The (100) surface of CrB-type YGe (Cmcm, no. 63) (8.6 Å slab) was studied in GGA-PBE, where its specific surface energy equals 1.5 J m-2.

Within PET-MAD-S 1.6 (machine-learned potential), the point defect N_C (next to 2 Hf and 4 Ta) in HfTa3C4 (Pm-3m, no. 221) (1 out of 16) is found to have an energy of substitution of -1.3 eV.

Within GGA-PBE, the point defect Pt_Ni in NiCuAl (P3m1, no. 156) (1 out of 9) is found to have an a-axis lattice constant of 2.700 angstrom, a length of lattice vector c of 6.066 angstrom, a mean distance between the dopant and its 12 nearest neighbours of 2.656 angstrom and a volume change per atom of 1.532 %.

A neutral H interstitial in YSc4N5 (R-3m) (30-atom cell) was studied in GGA-PBEsol, where its displacement d_max of the most displaced host atom equals 0.129 angstrom.